- H_i defect in amorphous In-Ga-Zn oxide, cation ratio In:Ga:Zn = 5:1:3, S4 (168-atom structural model): HSE06 + transition-state theory with r2SCAN prefactors (remark: a learned potential made the glass; the activation energy is too high, to judge by measurements) activation energy for defect diffusion (charge +1, 100–400 °C) 1.02 eV, log₁₀(D₀ / cm² s⁻¹) for charge state +1, 100–400 °C -3.2